DFT results

Calculations on Pd3Au12Zn (P4/mmm) with r2SCAN yield a reflectance (450 nm) of 54 %, a reflectance (550 nm) of 55 %, a reflectance (633 nm) of 63 % and a reflectance (650 nm) of 66 %.